Formula  Symmetry  Case  Functional  Remark  E_ads per O atom (vs. ½ O₂, negative = exothermic, ZPE excluded) [eV]
intermetallic RuAl  Pm3̄m  suspended (110)-oriented film, 1.05 nm in thickness,, 5 atomic planes, ordered array of 7.9 O adatoms per nm² on the upper surface  RPBE on rescaled r2SCAN geometries  not checked against measurements  -2.77